DFT results

Calculations on vanadium incorporated on the Si sublattice complexed with P incorporated on the Si sublattice in 4H-carborundum (space group No. 186) (4H, q = 0, C1 defect symmetry) with HSE06 at r2SCAN's lattice yield a mean distance from P to 3 C neighbours (for the defect's P) of 1.803 Å.